DFT results

MACE-MPA-0 (machine-learned potential) run on rhombohedral Y7CoI12 in R-3 finished: shear modulus (VRH average) = 10.10 GPa, Young's modulus (Voigt–Reuss–Hill average) = 24.45 GPa, C11 = 27.42 GPa, C12 = 7.30 GPa, C13 = 6.14 GPa, C33 = 32.66 GPa
MACE-MPA-0 (machine-learned potential) run on orthorhombic IrAlO4 in Cmmm finished: cell volume per atom = 10.2 A^3/atom